Simulation summary

r2SCAN+rVV10 run on α-cristobalite SiO2(101) with a single-silanol density of 4.9 nm⁻², reaction B-O-H* + GaMe3 → B-O-GaMe2* + CH4 (next cycle's ligand exchange; following O-H* + BCl3 → O-BCl2* + HCl and then O-BCl2* + H2O → O-BCl(OH)* + HCl and then O-BCl(OH)* + H2O → O-B(OH)2* + HCl; the grafted B is bonded to one O of the surface), 1.63 nm² cell finished: ZPE contribution to Ea (from the adsorbed state) = -0.11 eV, zero-point energy of the transition state relative to that of the isolated reactants = -0.05 eV, ZPE contribution to the adsorption energy of the intact reactant = 0.06 eV, zero-point energy correction to the reaction energy (separated reactants to separated products) = -0.01 eV